Calculated properties

Q: What does GGA-PBEsol give for the {100}-microfaceted close-packed step (A step) on the (111) surface of cubic Ir in Fm3̄m (vicinal (112), 6.3 Å terraces, step height 1 ML, no reconstruction, Ir site with CN = 9 for r_cut = 3.25 Å)?
A: The z − z_bulk (z along the outward normal of the vicinal surface) is -0.09 angstrom, the mean bond strain with respect to the bulk crystal is -1.5 % and the centroid of the occupied d-projected DOS with respect to EF is -3.36 eV.

Q: What does r²SCAN give for a Ga atom (neighbours O at 1.83, 1.87 and 1.88 Å; H at 1.59 Å; nearest metal In at 2.86 Å; 1.59 Å from the defect) at an O vacancy holding two H (charge +2; as one H on metal and a hydroxyl; the missing O was bonded to 1 In and 2 Ga; nearest metals Ga at 1.8 Å, In at 2.1 Å, Ga at 2.2 Å, In at 3.3 Å and Ga at 3.6 Å) in a-InGaO (In:Ga = 1:2) (remark: not checked against measurements; a learned potential made the glass; the structure isn't a minimum in HSE06; without the cell's charged background, about 0.2 eV higher per unit of positive charge; with the core hole its sign may differ)?
A: The initial-state Ga 1s binding energy relative to the average for gallium in the defect-free film is 0.14 eV and the Ga 1s binding energy shift in the initial-state approximation, relative to the same atom without the defect is 0.28 eV.